Calculated properties

Calculations on B on C's site next to Si on C's site in C in Fd-3m (charge 0, spin 1/2, about C3v symmetry, nucleus: C with 3 C at 1.52 to 1.53 Å and 1 Si at 1.73 Å, 2.9 Å from the atom with the most spin, mean of 3 alike) with r2SCAN on HSE06 geometries (remark: in a test radical the isotropic part was over 25% off the all-electron value) yield an isotropic ¹³C hyperfine coupling constant of 6.79 MHz and an axial component b of the carbon-13 hyperfine tensor (A∥ = a + 2b) of 3.46 MHz. With r2SCAN on HSE06 geometries, we obtain for a Sc dopant on a Si site complexed with a Ti dopant on a Si site in 4H-SiC in P6_3mc (4H polytype, charge 0, spin 1/2, on the quasi-cubic site of Si and the quasi-cubic site of Si, about C1 symmetry, nucleus: C with 4 Si at 1.87 to 1.90 Å, 2.8 Å from the atom with the most spin, the lower in isotropic coupling's size of 2 such) (remark: in a test radical the isotropic part was over 25% off the all-electron value) an isotropic ¹³C hyperfine coupling constant of 17.3 MHz and an axial component b of the carbon-13 hyperfine tensor (A∥ = a + 2b) of 7.30 MHz.